Q: What does PBEsol give for Ag substituting for Cu (next to 2 Cu) in La3NiCu3 (space group P-1) (1 in 12)?
A: The density of states within about 0.4 eV of the Fermi energy is 0.764 states/eV per atom.

Q: What does HSE06 give for a V_C^0 center (next to 4 Nb and 2 Ta) in TaNb4TiC6 (space group P1) (periodic cell with 36 atoms)?
A: The density of states within about 0.4 eV of the Fermi energy is 0.271 states/eV per atom.

Task: estimate the PBEsol result for AuRuTi2 (space group P4/mmm).
Answer: stiffness matrix element C13 163.1 GPa, stiffness matrix element C33 213.0 GPa, stiffness matrix element C44 66.57 GPa, ν_H 0.360, longitudinal wave speed c_L in a polycrystal 4.995 km/s and transverse elastic wave velocity in the polycrystal 2.333 km/s

Q: What does HSE06 give for the (010) surface of Cs2TiF4Cl2 (space group C2/m) (3.4 Å film)?
A: The computed band gap is 4.95 eV.